Simulation summary

BiSbS2Te (space group Cm) was studied in HSE06+D3(BJ) (remark: doubtful: the cell and its end members may not have kept one structure), where its enthalpy of mixing ΔH_mix from the R3m end members Bi2S2Te and Sb2S2Te equals -0.027 meV atom⁻¹.